K3YF6 [No. 14] was studied in r2SCAN, where its cohesive energy equals 4.77 eV per atom. When InAs (F-43m) is measured, the cohesive energy is 3.13 eV per atom (atomisation enthalpy). Within AFQMC, zinc-blende InAs (structure relaxed with r2SCAN+rVV10) is found to have a cohesive energy of 3.10 eV per atom.